Simulation summary

cubic BN, H interstitial defect next to an O-for-N substitution (H_i–O_N), charge 0, atom: B with 1 H at 1.11 Å and 3 N at 1.54 Å, 1.1 Å from the defect | r2SCAN | ground-state q_Bader(B): 2.11 e | change in B Bader charge relative to the perfect crystal: -0.08 e
Ru (space group P63/mmc), interstitial B at the coherent twin boundary on (10-11) | r2SCAN | net atomic charge of B from Bader analysis, lowest-energy site in the fault: -0.09 e | nearest-neighbour distance of B at the lowest-energy site in the fault: 2.019 Å | net atomic charge of B from Bader analysis, far from the fault: -0.12 e | B nearest-neighbour distance far from the fault plane: 2.014 Å | V_rel (far from the fault): 8.6 Å3